{"compound": "ferroelectric orthorhombic HfO₂", "system": "(Al_{Hf} + Sc_{Hf}) complex", "method": "r²SCAN", "E_b (Al_{Hf}[-] + Sc_{Hf}[-] ⇌ (Al_{Hf}–Sc_{Hf})[2-], positive = bound) [eV]": -0.09}